Calculated properties

compound; symmetry; case; functional; remark; defect formation energy [eV]
hexagonal Mg₃RuRh₂Sn₃; #189; neutral point defect Sn(Mg), 27-atom cell, μ_i = μ_i(pure element); r2SCAN; -; 0.4
monoclinic Ca₃Cu₄Si₂; #12; neutral point defect Siᵢ, 27-atom cell, μ_i = μ_i(pure element); r2SCAN+rVV10; -; 0.1
tetragonal MnCo₂Sn; #123; neutral point defect V(Mn), 32-atom cell, μ_i = μ_i(pure element); r2SCAN+rVV10; doubtful: it includes the strain energy of another functional's geometry; 3.3
TiPd12Sn3; P4/mmm; neutral Pd-on-Sn antisite (site 2 of 2), 32-atom cell, from the pure elements; SevenNet-0 (machine-learned potential); -; 1.7
Mg2NiAl3; P63/mmc; neutral Al vacancy, 36-atom cell, from the pure elements; BEEF-vdW; doubtful: it includes the strain energy of another functional's geometry; 0.9
hexagonal K₂Mo₃As₃; #187; neutral point defect Moᵢ, 32-atom cell, μ_i = μ_i(pure element); MACE-MPA-0 (machine-learned potential); -; 2.8
monoclinic La₃Co₂Sn₇; #10; neutral point defect Oᵢ, 24-atom cell, μ_i = μ_i(pure element); r2SCAN+rVV10; doubtful: it includes the strain energy of another functional's geometry; -3.8
Sr5SSe4; I4/mmm; neutral Se vacancy (site 2 of 2), 30-atom cell, from the pure elements; PBEsol; -; 4.6
NaTl3Br4; Cmmm; neutral Tl vacancy (site 1 of 2), 32-atom cell, from the pure elements; HSE06; doubtful: it includes the strain energy of another functional's geometry; 2.0
SnGeSe4; Pc; neutral Ge interstitial, 36-atom cell, from the pure elements; LDA; doubtful: it includes the strain energy of another functional's geometry; 0.4
trigonal Fe₂Ni₇; #162; neutral point defect V(Fe), Ni-rich limit, 27-atom supercell; r2SCAN; -; 1.3
tetragonal Lu₂Si₂O₇; #92; neutral point defect V(O) (site 4 of 4), 44-atom cell, μ_i = μ_i(pure element); HSE06; -; 5.9
rhombohedral KNa₂Ag₃P₂; #166; neutral point defect Naᵢ, 32-atom cell, μ_i = μ_i(pure element); PBEsol; -; 1.0
hexagonal Zr₃Co₂Ga₄; #174; neutral point defect Co(Ga) (12-fold site), 27-atom cell, μ_i = μ_i(pure element); r2SCAN+rVV10; doubtful: it includes the strain energy of another functional's geometry; 1.1
Y5BSe4; I4/m; neutral B vacancy, 40-atom cell, from the pure elements; PBEsol; -; 1.1
Rh4ZnGe2; P4/mmm; neutral Rh vacancy, 28-atom cell, from the pure elements; r2SCAN; -; 1.4